DFT results

| compound | space group | system | method | remark | surface energy [J/m2] |
|---|---|---|---|---|---|
| Hf3TiC4 | R-3m | (11-20) surface, 4.8 Å film | PBE | doubtful: it includes the strain energy of another functional's geometry | 3.69 |
| theta-Al2Cu | I4/mcm | (101) surface, 7.5 Å film | PBEsol | - | 1.31 |